| formula | symmetry | functional | reflectivity for light of wavelength 450 nm [%] | reflectivity for light of wavelength 550 nm [%] | reflectivity for light of wavelength 633 nm [%] | reflectivity for light of wavelength 650 nm [%] |
|---|---|---|---|---|---|---|
| hexagonal intermetallic BaAu4Sn6 | No. 187 | DFT (r2SCAN) | 69 | 71 | 70 | 70 |
| trigonal lanthanum gold tin antimonide La2Au4SnSb | No. 164 | DFT (r2SCAN) | 47 | 48 | 57 | 58 |
| orthorhombic intermetallic TiTa2Pt | No. 40 | DFT (r2SCAN) | 64 | 67 | 66 | 66 |
| orthorhombic barium palladium arsenide Ba3PdAs4 | No. 71 | r²SCAN+rVV10 | 39 | 35 | 36 | 36 |
| rhombohedral P3Te4Y8Zn | No. 166 | r²SCAN+rVV10 | 31 | 26 | 24 | 24 |
| Ca2Pd5As2 | P4/mmm | DFT (r2SCAN) | 50 | 54 | 57 | 58 |
| cubic ruthenium zinc silicide Ru2ZnSi | No. 225 | DFT (r2SCAN) | 42 | 30 | 43 | 54 |
| hexagonal barium gold tin arsenide Ba2Au2SnAs | No. 187 | DFT (r2SCAN) | 37 | 41 | 46 | 46 |
| La10Sn4N3 | I4/mmm | DFT (r2SCAN) | 41 | 45 | 43 | 43 |
| tetragonal intermetallic Sr2Ga7Sn | No. 115 | DFT (r2SCAN) | 64 | 58 | 59 | 59 |
| tetragonal intermetallic PtCu4Au2 | No. 139 | DFT (r2SCAN) | 59 | 59 | 64 | 65 |
| orthorhombic intermetallic Ca2MgIn | No. 63 | DFT (r2SCAN) | 60 | 66 | 68 | 68 |
| triclinic intermetallic VW4Mo2 | No. 2 | DFT (r2SCAN) | 55 | 56 | 59 | 59 |
| tetragonal intermetallic Y2NbRh5Ga2 | No. 127 | DFT (r2SCAN) | 47 | 50 | 53 | 54 |
| monoclinic intermetallic YMg5Sn6 | No. 12 | DFT (r2SCAN) | 68 | 66 | 65 | 66 |
| tetragonal intermetallic Sc2IrPd | No. 123 | DFT (r2SCAN) | 33 | 47 | 52 | 54 |
| cubic rubidium calcium neptunium oxide Rb2CaNpO6 | No. 225 | DFT (r2SCAN) | 27 | 17 | 12 | 12 |
| orthorhombic calcium cobalt silicide CaCoSi2 | No. 63 | DFT (r2SCAN) | 38 | 40 | 49 | 51 |
| Sc4AgZn2Ga | R-3m | DFT (r2SCAN) | 48 | 47 | 49 | 49 |
| trigonal BaCd2PSb | No. 156 | r²SCAN+rVV10 | 41 | 41 | 42 | 42 |
| tetragonal palladium zinc silicide Pd6ZnSi | No. 139 | DFT (r2SCAN) | 54 | 56 | 61 | 62 |
| orthorhombic intermetallic LaMgGa2 | No. 62 | DFT (r2SCAN) | 51 | 52 | 51 | 50 |
| Zr2Ti5Co2Rh | P4/mbm | DFT (r2SCAN) | 54 | 57 | 57 | 58 |
| tetragonal intermetallic Ta3Rh2Ir | No. 123 | DFT (r2SCAN) | 56 | 55 | 49 | 48 |